Rh2Ag2Cu10TaAl (space group Fmm2, #42) was studied in PET-OMAD-S (machine-learned potential), where its bulk modulus equals 162 GPa.

An iodine substitutional on tellurium (site 1 of 2) in Pt4SSe5Te2 (space group P3m1, #156) (substitution level 1/6) was studied in optB88-vdW, where its density of states within about 0.4 eV of the Fermi level equals 0.323 states/eV per atom.

SrCa5Zn6 (space group C2/m) was studied in rev-vdW-DF2, where its density of states within about 0.4 eV of the Fermi level equals 0.668 states/eV per atom.

The (010) facet of Rb2CdZn2S4 (space group C2/m, #12) (5.8 Å thick film) was studied in r2SCAN+D4, where its electron affinity equals 2.92 eV.

The (10-10) surface of CsK2At3 (space group P-3m1) (13.5 Å film) was studied in HSE06, where its electron affinity equals 2.06 eV.

Te substituting for I (4-fold site) in RbMnI3 (space group P-1) (1 in 18) was studied in evGW0@r2SCAN, where its calculated gap between filled and empty levels equals 2.761 eV.

Within HSE12, ZrHf2Se (space group Cmcm) is found to have a volume of 20.2 Å³/atom.

Within HSE06, S substituting for O (site 2 of 2) in Na2TiTeO6 (space group R3) (1 in 18) is found to have a calculated widest gap near the Fermi level of 3.220 eV and a calculated gap between filled and empty levels of 3.220 eV.

Within HSE06, the (001) surface of ZrCuGe (space group Pnma) (7.3 Å film) is found to have a work function of 3.33 eV.

A (110) film of PtAu3 (about 8 Å thick ({100} on the underlying cubic axes)) was studied in LDA, where its density of states within about 0.2 eV of the Fermi level equals 0.419 states/eV per atom.

Within r2SCAN+D3(BJ)-ATM, Mg4Au5Al (space group P4/mmm, #123) is found to have a density of states within about 0.2 eV of the Fermi level of 0.234 states/eV per atom.

The (100) facet of Gd2CoAl4Ge2 (space group I4/mmm, #139) (4.1 Å thick film) was studied in r²SCAN, where its magnetic moment equals 1.85 μB/atom.